First-principles data

Ba3Ti2O7 (barium titanium oxide) (Fmm2, no. 42), (001) in-plane biaxial strain of +1% / r2SCAN+rVV10 (remark: doubtful) / hole effective mass (harmonic mean over directions) 1.465 m_0
Mg2AlTaO6 (magnesium aluminum tantalum oxide) (Fm-3m, no. 225) / PW91 (remark: doubtful) / hole effective mass (harmonic mean over directions) 1.421 m_0